Calculated properties

Formula	Space group	Case	Functional	Remark	Result
rhombohedral Lu2AsBi	R-3m	biaxially strained by -1.2% in the (0001) plane	HISS	-	calculated E_gap 0.00 eV
orthorhombic Pb2CdS3	Immm	-	DFT (PBEsol)	-	formation energy from the elements -0.54 eV/atom
orthorhombic Mg3Ni2Cu	Cmmm	-	DFT-LDA	doubtful: it includes the strain energy of another functional's geometry	formation energy from the elements -0.10 eV/atom
SrPtGe3	I4mm	-	DFT (PBEsol)	-	lowest zone-centre optic mode frequency (negative when imaginary) 90.09 cm⁻¹
monoclinic ZrTaC	C2/m	-	HSE06 hybrid DFT	-	formation energy from the elements -0.68 eV/atom
Ca4TaNbN6	C2	-	DFT (PBEsol)	-	formation energy from the elements -1.32 eV/atom
BaLaMnO4	I4mm	-	MACE-MPA-0 (machine-learned potential)	-	Voigt–Reuss–Hill shear modulus 45.13 GPa; polycrystalline Young's modulus (Hill) 115.2 GPa; stiffness matrix element C11 154.5 GPa; stiffness matrix element C12 54.00 GPa; stiffness matrix element C13 66.01 GPa; stiffness matrix element C33 101.7 GPa
monoclinic SrPb2SnTe4	P2/m	at the lattice parameters of CaPb2SnTe4	r2SCAN meta-GGA	without LO-TO splitting	top zone-centre optical mode 138 cm⁻¹
W2Mo4C5Si	P3m1	-	r2SCAN meta-GGA	-	ρ(300 K) 28.6 uOhm cm
rhombohedral strontium hexafluorotitanate (SrTiF6)	R-3m	-	TASK	-	hole effective mass (harmonic mean over directions) 3.013 m0
tetragonal Ca2PtNiGe2	P-4m2	-	DFT (PBEsol)	-	stiffness matrix element C33 93.28 GPa; stiffness matrix element C44 33.18 GPa; Drude plasma energy ħω_p averaged over directions 4.057 eV; intraband plasma frequency ωp (E ∥ ab) 4.549 eV; intraband plasma frequency ωp (E ∥ c) 2.825 eV; bulk resistivity × MFP, directional mean 13.18 10⁻¹⁶ Ω m²
CaZn2SiGe	Cmcm	-	r2SCAN+SOC	-	formation energy from the elements -0.35 eV/atom